Computed values

Formula  System  Functional  Remark  d$_{min}$(O–Rh), adsorbate O to surface Rh [Å]  Intramolecular O–O bond length of the adsorbed species [Å]
O$_{2}$(ads) on Rh(211) (1.7 CH3C5H4/nm² preadsorbed)  1.78 nm² cell  rev-vdW-DF2  the layer rearranges into a lower form than its reference; it may split as it lands  1.93  1.40